Simulation summary

Compound	System	Theory	Remark	Segregation energy from a substitutional site in bulk Cu (negative if bound) [eV]
Ru at the Σ5 (210)[001] symmetric tilt grain boundary in fcc Cu	substituting on the most open Cu site, one solute atom per 0.86 nm²	r2SCAN	this method missed its lab check	-0.08